{"compound": "narsarsukite (TiNa2Si4O11)", "method": "HSE06", "calculated least direct gap [eV]": 4.47, "calculated band gap with spin-orbit coupling [eV]": 4.46}
{"compound": "Ca2Sc2CBi2", "space_group": "I4/mmm", "method": "r²SCAN", "resistivity times mean free path along worst axis [×10⁻¹⁶ Ω m²]": 875}
{"compound": "Ga3AcBaO7", "space_group": "Cmm2", "method": "r²SCAN", "formation energy [eV/atom]": -2.68}
{"compound": "IrPtTe4", "space_group": "P2/m", "method": "r2SCAN+rVV10", "colour CIELAB (L*)": 78, "colour CIELAB (a*)": 0.00, "colour CIELAB (b*)": -1, "colour CIELAB (C*)": 1}
{"compound": "Na3O2H", "space_group": "Ima2", "method": "r²SCAN", "distance to the next valence band [eV]": 0.00}
{"compound": "Zn2(TeO3)Br2", "space_group": "Pccn", "method": "r2SCAN+rVV10", "energy above hull [meV/atom]": 0.0, "cohesive energy [eV/atom]": 3.43, "density [g/cm³]": 4.84, "formation energy with spin-orbit coupling [eV/atom]": -1.249, "lab value": "density 4.725 g/cm³ (orthorhombic, single crystal, calculated from X-ray cell)"}
{"compound": "HgCaNa2Sb2", "space_group": "Pmc21", "method": "r2SCAN + SOC", "valence spin splitting [meV]": 44, "valence spin splitting coefficient α [eV Å]": 1.6, "conduction spin splitting [meV]": 20, "conduction spin splitting coefficient α [eV Å]": 0.93}
{"compound": "K-type Eu2Si2O7", "method": "r²SCAN", "hole mass (at 2° from a) [m_e]": 2.2, "hole mass (along b) [m_e]": 9.4, "hole mass (at 2° from the normal to the ab plane) [m_e]": 9.5}